Computed values

N12 run on AlN (R3m, No. 160) finished: energy relative to the wurtzite structure = 13.86 meV/atom
HSE06 run on LaN (P63/mmc, No. 194) (remark: doubtful: it includes the strain energy of another functional's geometry) finished: energy relative to the wurtzite structure = 280.4 meV/atom
LDA run on GaN (P63/mmc, No. 194) finished: energy relative to the wurtzite structure = 500.8 meV/atom
RPA@r2SCAN run on zinc-blende BeS (F-43m) finished: energy relative to the wurtzite structure = -5.21 meV/atom